Computed values

- CsBaHf6N9 [P1]: r²SCAN volume 15.3 Å³ per atom
- LaBaHOF2 [#166]: r2SCAN+rVV10 volume 17.4 Å³ per atom